Calculated properties

Task: estimate the ωB97X-D3(BJ) result for the gas-phase ligand exchange WO2Cl2 + SiH3N(CH3)2 → WO2(N(CH3)2)Cl + SiH3Cl.
Answer: distance between the newly bonded W and N atoms in the first product 1.91 Å, Mayer bond order of the new W-N bond in the first product 1.19, charge on W in the first product from Hirshfeld population analysis 0.77 e, Si–Cl internuclear separation for the new bond in the second-listed product 2.05 Å, Mayer bond order of the new Si-Cl bond in the second product 1.13 and Hirshfeld charge of the silicon atom in the second product 0.34 e

Q: What does ωB97X-D3(BJ) give for the gas-phase reaction WF6 + cyclo[NHSiH2NHSiH2] → W(cyclo[NSiH2NHSiH2])F5 + HF (second reactant: a molecular model of a silazane ring of two Si; surface modeled: silicon nitride)?
A: The distance between the newly bonded W and N atoms in the first product is 1.89 Å, the Mayer bond order of the new W-N bond in the first product is 1.32, the charge on W in the first product from Hirshfeld population analysis is 0.93 e, the H–F internuclear separation for the new bond in the second-listed product is 0.93 Å and the Mayer bond order of the new H-F bond in the second product is 0.97.